Simulation summary

Calculations on a (110)-oriented Cr3CAs surface (space group Cmcm, No. 63) (film thickness 8.4 Å) with PBEsol (remark: not the ground state; doubtful) yield a work function Φ of 4.2 eV.
With WC, we obtain for the (100) surface of zirconium tungsten germanide (Zr2WGe2) (space group P4/mbm, No. 127) (film thickness 13.6 Å) a work function Φ of 3.7 eV.
With HSE06, we obtain for the (0001) surface of Ba3Sr3Ca intermetallic (space group P63/m, No. 176) (film thickness 3.4 Å) a work function Φ of 2.4 eV.
Calculations on the (110) surface of Mg5ZnGa4 intermetallic (space group P4/mmm, No. 123) (film thickness 7.0 Å) with PBEsol (remark: doubtful: the cells may differ in a second way, such as a distortion that only some of them made, so their differences needn't come from the stated change) yield a work function Φ of 4.0 eV.
With r²SCAN+SOC, we obtain for the (100) surface of TiTa2Nb2 intermetallic (space group C2/m, No. 12) (film thickness 6.7 Å) a work function Φ of 3.9 eV.
Calculations on an atomically thin sheet of tantalum tungsten selenide (TaWSe4) (space group Pmma, No. 51) (1 monolayer) with rVV10 yield a work function Φ of 5.4 eV.
Calculations on the (11-20) surface of Ag3Cu4 (space group R-3m) (6.8 Å film) with mBEEF (remark: doubtful: the k-mesh, or the interpolation on it, may be too coarse) yield a work function Φ of 4.3 eV.
With r²SCAN+rVV10, we obtain for the (100) surface of SrFeRhAs2 (space group I-4m2) (6.0 Å film) a work function Φ of 3.8 eV.
Calculations on an atomically thin sheet of zirconium rhenium sulfide (ZrReS4) (space group C2/m, No. 12) (2-layer slab) with LDA yield a work function Φ of 5.8 eV.
Calculations on a thin film exposing the (110) face of magnesium gold antimonide (MgAuSb) (roughly 11 angstroms thick, using the ordered phase's crystallographic axes) with vdW-DF2 yield a work function Φ of 4.1 eV.
Calculations on the (110) surface of Pd8Cu (space group I4/mmm) (11.5 Å film) with r²SCAN+SOC yield a work function Φ of 5.1 eV.
Calculations on a (100)-oriented disilicon carbide surface (space group I-4m2, No. 119) (film thickness 8.1 Å) with PBEsol yield a work function Φ of 4.7 eV.
Calculations on a (001) film of HfCrP (about 8 Å thick, with Nb for the outermost Hf) with mBEEF (remark: doubtful) yield a work function Φ of 4.1 eV.
Calculations on the (110) surface of Nb5Mo4Cu (space group P4/mmm) (9.1 Å film) with r²SCAN+SOC yield a work function Φ of 4.5 eV.
With HSE06, we obtain for the (001) surface of Cu3ZnAl2 intermetallic (space group Imma, No. 74) (film thickness 6.3 Å) a work function Φ of 4.7 eV.
With r2SCAN, we obtain for the (10-10) surface of nickel zinc germanide (Ni6Zn2Ge) (space group P-62m, No. 189) (film thickness 5.9 Å) a work function Φ of 4.8 eV.